* SrS₃ (strontium trisulfide) in P4̄2₁m, No. 113: LDA (remark: doubtful: it includes the strain energy of another functional's geometry) formation enthalpy -1.22 eV per atom
* SnGeSeTe in R3m, No. 160: PBEsol energy relative to the R3̄m ordering with 25% unlike pairs -8.562 meV/atom
* Sn₄H₈N₂S₂ in C2/c, No. 15, -1% biaxial strain parallel to (001): rVV10 theoretical energy gap 1.01 eV
* Nb₂MoSe₈ in C2/m, No. 12: HSE06 theoretical energy gap 0.00 eV